DFT results

Formula & Symmetry & Case & Functional & Remark & Result \\
\hline
thiospinel Cr2MnS4 & - & - & DFT-r2SCAN & - & rms vibrational amplitude of manganese along a single axis at T = 0 K 0.046 Å; rms vibrational amplitude of chromium along a single axis at T = 0 K 0.041 Å; rms vibrational amplitude of sulfur along a single axis at T = 0 K 0.048 Å \\
cubic CGaY3 & No. 221 & - & r²SCAN+SOC & The undoped crystal's own electrons and holes change the coefficient by 10 μV/K or more up to 10²⁰ per cm³ at 300 K, up to 10²⁰ at 600 K and up to 10²¹ at 900 K, and the second set's often at heavier doping and lower temperature too. Those values, of which some even have their sign reversed, hang on the overlap, and on giving electrons and holes the same relaxation time. r2SCAN can close a real gap. HSE06 gives these bands no gap & 300 K thermoelectric power (TEP) without doping -35 μV/K; 600 K thermoelectric power (TEP) without doping -21 μV/K; 900 K thermoelectric power (TEP) without doping -17 μV/K \\
monoclinic AuBaSe3 & No. 11 & - & HSE06+SOC & - & conductivity-to-relaxation-time ratio (undoped, most conductive direction, 300 K) 680 ×10¹⁸ per Ω m s; conductivity-to-relaxation-time ratio (undoped, most conductive direction, 600 K) 680 ×10¹⁸ per Ω m s; conductivity-to-relaxation-time ratio (undoped, most conductive direction, 900 K) 680 ×10¹⁸ per Ω m s; σ2/τ (undoped, 300 K) 1.3 ×10¹⁸ per Ω m s; σ2/τ (undoped, 600 K) 1.3 ×10¹⁸ per Ω m s; σ2/τ (undoped, 900 K) 1.4 ×10¹⁸ per Ω m s \\
monoclinic B4BiMn3O12 & No. 5 & at 600 K & r²SCAN+U & - & phonon thermal conductivity (κph) 2.5 W/m·K; kL (no isotope scattering) 2.5 W/m·K; lattice thermal conductivity κL for 100 nm grains 2.3 W/m·K; lattice heat diffusivity 0.73 mm²/s; isochoric heat capacity Cv 3.43 MJ/(m³ K); heat-capacity-weighted anharmonic linewidth-to-frequency ratio in percent 3.8 \\
tetragonal As4SiSnZn2 & No. 121 & - & DFT-r2SCAN & - & vibrational free energy F_vib at T = 50 K 34 meV per atom; vibrational free energy F_vib at T = 100 K 30 meV per atom; vibrational free energy F_vib at T = 200 K 11 meV per atom; vibrational free energy F_vib at T = 298 K -18 meV per atom; vibrational free energy F_vib at T = 600 K -149 meV per atom; vibrational free energy F_vib at T = 1000 K -382 meV per atom \\
CaMg3O4 & Pmmm & - & DFT-r2SCAN & - & phonon cutoff frequency 701 cm⁻¹; highest LO phonon frequency at Γ 701 cm⁻¹; mean vibrational frequency 355 cm⁻¹; Debye temperature from the first moment of the phonon density of states 681 K; largest phonon band gap 0 cm⁻¹; zero-point vibrational energy 66.0 meV per atom \\
rhombohedral HoO2Rb & No. 166 & - & DFT-r2SCAN & - & average on-site harmonic force constant for rubidium 55 N/m; average on-site harmonic force constant for holmium 231 N/m; average on-site harmonic force constant for oxygen 130 N/m \\
BaB4S7 & Pmn21 & - & DFT-r2SCAN & - & single-crystal elastic constant C44 44.6 GPa; single-crystal elastic constant C55 59.6 GPa; single-crystal elastic constant C66 60.8 GPa \\
monoclinic Sb2Se3 & No. 11 & valence-band holes & r²SCAN+SOC & The undoped crystal's own electrons and holes change the coefficient by 10 μV/K or more up to 10¹⁸ per cm³ at 600 K and up to 10¹⁹ at 900 K, and the second set's often at heavier doping and lower temperature too. Those values hang on the gap, and on giving electrons and holes the same relaxation time. r2SCAN usually makes a gap too narrow. HSE06 gives these bands a gap of 0.42 eV & Seebeck coefficient at 300 K and a carrier concentration of 1e+18 cm⁻³ 352 μV/K; Seebeck coefficient at 300 K and a carrier concentration of 1e+19 cm⁻³ 165 μV/K; Seebeck coefficient at 300 K and a carrier concentration of 1e+20 cm⁻³ 39 μV/K; Seebeck coefficient at 300 K and a carrier concentration of 1e+21 cm⁻³ 53 μV/K \\
monoclinic Al7InN8 & No. 8 & - & DFT-r2SCAN & - & u_rms(N) along a at 298 K 0.061 Å; b-axis RMS displacement of N at 298 K 0.060 Å; u_rms,∥c(N, 298 K) 0.060 Å \\
MgMn2WO6 & P21/c & - & r²SCAN+U & - & u_rms(W) along a at 298 K 0.062 Å; b-axis RMS displacement of W at 298 K 0.060 Å; u_rms,∥c(W, 298 K) 0.061 Å; u_rms(O) along a at 298 K 0.085 Å; b-axis RMS displacement of O at 298 K 0.085 Å; u_rms,∥c(O, 298 K) 0.089 Å \\
rhombohedral InO3Sc & No. 148 & - & DFT-r2SCAN & - & average on-site harmonic force constant for scandium 251 N/m; average on-site harmonic force constant for indium 262 N/m; average on-site harmonic force constant for oxygen 185 N/m \\
monoclinic BaCuF7Fe & No. 9 & - & r²SCAN+U & without LO-TO splitting & highest optical phonon frequency at Γ 560 cm⁻¹ \\
Ba4Zn3F14 & P-62m & - & DFT-r2SCAN & - & shortest Zn–F bond length 1.95 Å; shortest Ba–F bond length 2.60 Å \\
trigonal FeIrO6Sc & No. 163 & - & r²SCAN+U & - & vibrational free energy F_vib at T = 50 K 69 meV per atom; vibrational free energy F_vib at T = 100 K 68 meV per atom; vibrational free energy F_vib at T = 200 K 60 meV per atom; vibrational free energy F_vib at T = 298 K 46 meV per atom; vibrational free energy F_vib at T = 600 K -34 meV per atom; vibrational free energy F_vib at T = 1000 K -196 meV per atom \\
AgBS2 & R3c & - & DFT-r2SCAN & signs depend on the cell's orientation & linear electrooptic coefficient r22 (ionic term) -0.32 pm/V; linear electrooptic coefficient r51 (ionic term) 0.60 pm/V; linear electrooptic coefficient r13 (ionic term) -0.04 pm/V; linear electrooptic coefficient r33 (ionic term) -1.36 pm/V \\